First-principles data

Cs4ZnGa2SnTe8 [Cc, No. 9] by r²SCAN -> B0 18 GPa
HfTaZnGa4Ge [P2] by r²SCAN -> B0 128 GPa
Cs2Si2Te5 [P213, No. 198] by r²SCAN+rVV10 -> B0 11 GPa
zinc-blende ZnTe by r²SCAN+rVV10 -> B0 52 GPa [experimental value: bulk modulus 50.9 GPa]
MgV2Ir3Sb3 [Imm2] by r²SCAN -> B0 162 GPa
BeAl2S4 [Fd-3m, No. 227] by r²SCAN -> B0 99 GPa
CaYBiTe2 [P4/nmm, No. 129] by r²SCAN+rVV10 -> B0 53 GPa
NiPtS2Cl2 [P2/m] by r²SCAN+rVV10 -> B0 36 GPa